DFT results

DFT (r2SCAN) gives an O atom (bonded to 1 In, 1 Ga and 1 Zn; to 1 In, 2 Ga and 1 Zn without the defect; 3.57 Å from the defect) at an O vacancy (charge +2; the missing O was bonded to 2 In and 1 Ga; nearest metals In at 2.1 Å, In at 2.5 Å, Ga at 2.6 Å, Ga at 3.2 Å and Zn at 3.6 Å) in low-density a-InGaZnO₄ (ρ = 5.53 g/cm³) (remark: not checked against measurements; a learned potential made the glass; includes a lasting rearrangement of the glass; without the cell's charged background, about 0.2 eV higher per unit of positive charge; with the core hole its sign may differ) an O 1s BE shift (initial state only) vs. mean O BE of the defect-free film of 0.27 eV and an initial-state ΔBE(O 1s) vs. the same atom without the defect of -0.35 eV.
hybrid DFT (HSE06) predicts that interstitial N in alpha-quartz SiO2 in P3221 (in its lowest form at each charge) (remark: not checked against measurements) has a ΔE_f (q = -1, E_F = E_VBM) at a hydrostatic volume change ΔV/V_0 = -1.5% of -22 meV, a ΔE_f (q = -1, E_F = E_VBM) at a hydrostatic volume change ΔV/V_0 = +1.5% of 30 meV, a change in defect formation energy at -2% biaxial strain in the (001) plane for charge state -1, with the Fermi level at the VBM of 23 meV, a change in defect formation energy at +2% biaxial strain in the (001) plane for charge state -1, with the Fermi level at the VBM of 33 meV, a formation energy at -1% strain under [100] uniaxial stress relative to the unstrained crystal, charge state -1, energetically most favourable orientation, Fermi level at the valence band maximum of -31 meV and a formation energy at +1% strain under [100] uniaxial stress relative to the unstrained crystal, charge state -1, energetically most favourable orientation, Fermi level at the valence band maximum of -70 meV.
rev-vdW-DF2//r2SCAN+rVV10 predicts that the etch step *Hf + *OH + HF(g) + NH3(g) → *Hf-F + H2O(g) + NH3(g) (HF turning OH into H2O, with NH3 as the proton's relay) on aminated m-HfO₂(001) with 3.8 bridging NH₂ and 3.8 bridging OH per nm² (1.06 nm² cell) (remark: not checked against measurements; the barrier may be largely the molecule's release from another site; the surface is metastable, as it has a lower form) has a forward activation barrier starting from the adsorbed reactant of 0.48 eV and an energy of the TS referenced to the separated reactants of -1.12 eV.